Computed values

formula & symmetry & case & lab value & method & remark & result \\
\hline
Pb2Cd6S7Se & P3m1 & - & - & PBEsol & - & strong optical absorption onset E$_{onset}$ at 10 μm⁻¹ 2.018 eV; 589 nm reflectivity 26.51 %; real part of the complex refractive index at 589 nm 3.006; absorption index k at 589 nm 0.559; real part of the complex refractive index at 193 nm 2.041; absorption index k at 193 nm 1.680 \\
LiAgCrO4 & I-4 & - & - & GW (G0W0 from HSE06) & - & strong optical absorption onset E$_{onset}$ at 10 μm⁻¹ 4.726 eV; 589 nm reflectivity 10.90 %; real part of the complex refractive index at 589 nm 1.986; absorption index k at 589 nm 0.000; real part of the complex refractive index at 193 nm 1.994; absorption index k at 193 nm 0.456 \\
CsVBr$_{6}$ & F$\bar{4}$3m, #216 & - & - & HSEsol & - & strong optical absorption onset E$_{onset}$ at 10 μm⁻¹ 1.824 eV; 589 nm reflectivity 39.01 %; real part of the complex refractive index at 589 nm 2.812; absorption index k at 589 nm 1.978; real part of the complex refractive index at 193 nm 0.641; absorption index k at 193 nm 0.874 \\
SrCa$_{4}$MgS$_{6}$ & C2/m, #12 & - & - & r2SCAN & - & strong optical absorption onset E$_{onset}$ at 10 μm⁻¹ 3.880 eV; 589 nm reflectivity 15.75 %; real part of the complex refractive index at 589 nm 2.316; absorption index k at 589 nm 0.000; real part of the complex refractive index at 193 nm 2.624; absorption index k at 193 nm 1.396 \\
reidite (ZrSiO$_{4}$) & I4$_{1}$/a, #88 & at a pressure of 16 GPa & ZrSiO4 (zircon, I41/amd) at ambient pressure: refractive index = 1.926 (at 589 nm, natural mineral) & r2SCAN & - & strong optical absorption onset E$_{onset}$ at 10 μm⁻¹ 5.188 eV; 589 nm reflectivity 12.02 %; real part of the complex refractive index at 589 nm 2.061; absorption index k at 589 nm 0.000; real part of the complex refractive index at 193 nm 2.618; absorption index k at 193 nm 0.206 \\
KAuSe$_{2}$O$_{8}$ & P$\bar{1}$, #2 & in the unit cell of KAuS$_{2}$O$_{8}$ & - & PBEsol & - & strong optical absorption onset E$_{onset}$ at 10 μm⁻¹ 2.650 eV; 589 nm reflectivity 16.98 %; real part of the complex refractive index at 589 nm 2.402; absorption index k at 589 nm 0.007; real part of the complex refractive index at 193 nm 2.074; absorption index k at 193 nm 0.372 \\
BeAg2SiTe3S & P1 & - & - & HSE06 & - & strong optical absorption onset E$_{onset}$ at 10 μm⁻¹ 2.806 eV; 589 nm reflectivity 24.78 %; real part of the complex refractive index at 589 nm 2.983; absorption index k at 589 nm 0.003; real part of the complex refractive index at 193 nm 2.082; absorption index k at 193 nm 1.943 \\
MgLi$_{2}$SiS$_{4}$ & I$\bar{4}$2m, #121 & - & - & HSE06 & - & strong optical absorption onset E$_{onset}$ at 10 μm⁻¹ 5.340 eV; 589 nm reflectivity 12.05 %; real part of the complex refractive index at 589 nm 2.063; absorption index k at 589 nm 0.000; real part of the complex refractive index at 193 nm 3.010; absorption index k at 193 nm 0.763 \\
AgBC$_{4}$N$_{4}$ & P$\bar{4}$3m, #215 & (001) biaxial strain, ε = -1.6% & - & r2SCAN & - & strong optical absorption onset E$_{onset}$ at 10 μm⁻¹ 4.562 eV; 589 nm reflectivity 6.629 %; real part of the complex refractive index at 589 nm 1.694; absorption index k at 589 nm 0.000; real part of the complex refractive index at 193 nm 1.592; absorption index k at 193 nm 0.006 \\
Cu$_{2}$CoI$_{4}$ & Fmm2, #42 & (001) biaxial strain, ε = +2.25% & - & HSE06 & - & strong optical absorption onset E$_{onset}$ at 10 μm⁻¹ 2.731 eV; 589 nm reflectivity 17.25 %; real part of the complex refractive index at 589 nm 2.421; absorption index k at 589 nm 0.000; real part of the complex refractive index at 193 nm 2.408; absorption index k at 193 nm 0.671 \\
Na$_{2}$SnH$_{5}$F & I4mm, #107 & - & - & r2SCAN & - & strong optical absorption onset E$_{onset}$ at 10 μm⁻¹ 4.440 eV; 589 nm reflectivity 9.032 %; real part of the complex refractive index at 589 nm 1.859; absorption index k at 589 nm 0.016; real part of the complex refractive index at 193 nm 2.010; absorption index k at 193 nm 0.885 \\
Hg$_{3}$CdS$_{2}$Se$_{2}$ & Cmm2, #35 & in the unit cell of Hg$_{3}$ZnS$_{2}$Se$_{2}$ & - & r2SCAN & - & strong optical absorption onset E$_{onset}$ at 10 μm⁻¹ 1.934 eV; 589 nm reflectivity 26.61 %; real part of the complex refractive index at 589 nm 3.013; absorption index k at 589 nm 0.564; real part of the complex refractive index at 193 nm 2.027; absorption index k at 193 nm 1.554 \\
Mg2SiO4 & P-3m1 & - & Mg2SiO4 (forsterite): refractive index = 1.65 (approximate mean index) & HSE12s & - & strong optical absorption onset E$_{onset}$ at 10 μm⁻¹ 8.104 eV; 589 nm reflectivity 5.182 %; real part of the complex refractive index at 589 nm 1.589; absorption index k at 589 nm 0.000; real part of the complex refractive index at 193 nm 1.722; absorption index k at 193 nm 0.000 \\
BaSrTl$_{2}$I$_{6}$ & R3, #146 & ε_[0001] = +1.5%, uniaxial & - & HSE06 & - & strong optical absorption onset E$_{onset}$ at 10 μm⁻¹ 4.535 eV; 589 nm reflectivity 11.22 %; real part of the complex refractive index at 589 nm 2.007; absorption index k at 589 nm 0.000; real part of the complex refractive index at 193 nm 1.699; absorption index k at 193 nm 1.569 \\
HgInAsSe & R3m, #160 & - & - & HLE16 & doubtful: so small a gap may close between the k-points & strong optical absorption onset E$_{onset}$ at 10 μm⁻¹ 1.694 eV; 589 nm reflectivity 31.14 %; real part of the complex refractive index at 589 nm 3.340; absorption index k at 589 nm 0.752; real part of the complex refractive index at 193 nm 1.390; absorption index k at 193 nm 1.410 \\
NaBrF$_{2}$ & R$\bar{3}$m, #166 & - & - & r2SCAN & - & strong optical absorption onset E$_{onset}$ at 10 μm⁻¹ 5.369 eV; 589 nm reflectivity 6.480 %; real part of the complex refractive index at 589 nm 1.683; absorption index k at 589 nm 0.000 \\
InGaCl$_{6}$ & C2, #5 & - & - & evGW@r2SCAN & - & strong optical absorption onset E$_{onset}$ at 10 μm⁻¹ 7.435 eV; 589 nm reflectivity 7.308 %; real part of the complex refractive index at 589 nm 1.741; absorption index k at 589 nm 0.000; real part of the complex refractive index at 193 nm 1.992; absorption index k at 193 nm 0.000 \\
CsMg$_{3}$ZnPAs$_{2}$ & Pmm2, #25 & (010) biaxial strain, ε = -1.5% & - & GAM & - & strong optical absorption onset E$_{onset}$ at 10 μm⁻¹ 2.296 eV; 589 nm reflectivity 32.02 %; real part of the complex refractive index at 589 nm 3.578; absorption index k at 589 nm 0.309; real part of the complex refractive index at 193 nm 1.042; absorption index k at 193 nm 1.913 \\
PdGeO$_{3}$ & C2/m, #12 & - & - & rev-vdW-DF2 & - & strong optical absorption onset E$_{onset}$ at 10 μm⁻¹ 3.575 eV; 589 nm reflectivity 18.42 %; real part of the complex refractive index at 589 nm 2.480; absorption index k at 589 nm 0.222; real part of the complex refractive index at 193 nm 1.619; absorption index k at 193 nm 0.974 \\
chalcostibite CuSbS$_{2}$ & - & - & - & rev-vdW-DF2 & - & strong optical absorption onset E$_{onset}$ at 10 μm⁻¹ 1.412 eV; 589 nm reflectivity 48.34 %; real part of the complex refractive index at 589 nm 4.354; absorption index k at 589 nm 2.246; real part of the complex refractive index at 193 nm 1.627; absorption index k at 193 nm 1.915 \\
POCl$_{3}$ & Pmn2$_{1}$, #31 & at a pressure of 4.5 GPa & - & rev-vdW-DF2 & - & strong optical absorption onset E$_{onset}$ at 10 μm⁻¹ 4.685 eV; 589 nm reflectivity 10.49 %; real part of the complex refractive index at 589 nm 1.958; absorption index k at 589 nm 0.000; real part of the complex refractive index at 193 nm 2.413; absorption index k at 193 nm 0.593 \\
Al$_{5}$P$_{2}$As$_{3}$ & I$\bar{4}$m2, #119 & at a pressure of 1 GPa & - & PBEsol & - & strong optical absorption onset E$_{onset}$ at 10 μm⁻¹ 3.008 eV; 589 nm reflectivity 30.83 %; real part of the complex refractive index at 589 nm 3.497; absorption index k at 589 nm 0.002; real part of the complex refractive index at 193 nm 1.173; absorption index k at 193 nm 2.582 \\
Mg2HgBeTe4 & P3m1 & - & - & M08-SO & - & strong optical absorption onset E$_{onset}$ at 10 μm⁻¹ 4.106 eV; 589 nm reflectivity 17.07 %; real part of the complex refractive index at 589 nm 2.408; absorption index k at 589 nm 0.000; real part of the complex refractive index at 193 nm 3.250; absorption index k at 193 nm 1.083 \\
Mg$_{2}$ZrTiO$_{6}$ & R3, #146 & under biaxial strain of +3% in the (11$\bar{2}$0) plane, other dimensions fixed & - & r2SCAN & - & strong optical absorption onset E$_{onset}$ at 10 μm⁻¹ 4.115 eV; 589 nm reflectivity 13.93 %; real part of the complex refractive index at 589 nm 2.191; absorption index k at 589 nm 0.000; real part of the complex refractive index at 193 nm 2.217; absorption index k at 193 nm 1.207 \\